Crystal, Symmetry, System, Functional, Remark, Result
CuAl2 (copper dialuminide), "I4/mcm, #140", "random substitution of aluminum by titanium, 2.9 per 100 lattice sites, or 4% of the Al sites", r2SCAN on PBEsol geometries, -, N(E_F) 0.33 states/(eV atom)
hydroxylated α-Al2O3(0001) with a bridging OH density of 15.3 nm⁻², -, "band of the Hf-O stretch of O bonded to two Al and Hf (mixed with the Al-O stretch of O bonded to two Al and Hf; one mode per cell) at the reacting site before the step O-H* + O-HfCl3* → (O)2HfCl2* + HCl (earlier: HfCl4 binds at O-H and loses Cl as HCl), 1.4 nm² cell", rev-vdW-DF2, such values missed their lab check in r2SCAN+rVV10, ω_harm 734 cm^-1
one adsorbed antimony atom at a step with a triangular microfacet (B type) on the (111) surface of silver, -, -, RPBE, not checked against measurements, energy change on adsorbing a free atom at the step's foot (negative if bound) -2.683 eV
an extra Ru atom in amorphous Ge2As3Se5, -, "charge +2, Fermi level at mid-gap, mean over cells' lowest sites", DD-PBE0 on r2SCAN geometries, not checked against measurements; a learned potential made the glass; the guest binds to a flaw of the glass in some cells; the glass settled further in some cells, solution energy relative to a free Ru atom -5.01 eV